Computed values

HSE06 predicts that the point defect v$_{S}^{×}$ (next to 1 Pt and 2 Sn) in a sheet of TaSnPtS$_{6}$ (cell size N$_{atoms}$ = 27) (remark: doubtful) has a work function of 5.31 eV.
r2SCAN gives the AuCu$_{3}$(110) surface (Pmmm) (8.6 Å thick film) a work function of 4.91 eV.
HSE06 gives a thin film exposing the (100) face of Au$_{2}$Cu$_{8}$Ge (≈13-Å-thick layer with the outermost Au substituted by Ag, indices in the ordered crystal's lattice basis) a work function of 4.55 eV.
HSE06 gives the Nb$_{4}$O$_{5}$(001) surface (P4$_{2}$/nmc) (7.2 Å thick film) (remark: doubtful) a work function of 4.15 eV.